Computed values

Al4SSb4Zn in R3m, No. 160, sheared by +1.12% between the [0001] and [1-100] axes by HSE06 -> calculated band gap 1.09 eV
Ca2LiPd2 in Immm, No. 71 by HSE06 -> energy of formation -0.68 eV per atom